Calculated properties

Within PBEsol on HSE06 geometries, Cu_In in bixbyite In2O3 (Ia-3) (charge -1, spin 1/2, on the In site with 6 O at a mean 2.19 Å, about C2 symmetry, nucleus: Cu with 4 O at 1.99 to 2.17 Å, part of the defect and with the most spin) (remark: transition-metal guests' couplings missed their lab check; the orbital term is left out, and may be large) is found to have a ⁶³Cu anisotropic hyperfine constant b (A∥ = a + 2b) of -193 MHz.
The V_Zn–Cu_Zn complex in zincite (ZnO) (charge +1, spin 2, about C1 symmetry, nucleus: Cu with 4 O at 1.82 to 1.94 Å, part of the defect and with the most spin) was studied in DD-PBE0 on HSE06 geometries (remark: transition-metal guests' couplings missed their lab check; the ground state is unsure; sensitive to the k-mesh; the orbital term is left out, and may be large), where its ⁶³Cu anisotropic hyperfine constant b (A∥ = a + 2b) equals -18.7 MHz.